Computed values

| formula | case | method | remark | d(H_ads–Si_surf), shortest [Å] | longest intra-adsorbate Mo-C bond length [Å] | d_max(C-C) within the adsorbate [Å] | longest intra-adsorbate Mo-H bond length [Å] |
|---|---|---|---|---|---|---|---|
| MoH2Cp2 adsorbed on Si-terminated tetragonal MoSi2(112) precovered with 3.0 (Cp) per nm² | 1.65 nm² cell | rev-vdW-DF2 | the search may have missed a lower arrangement of the layer | 1.80 | 2.33 | 1.44 | 1.82 |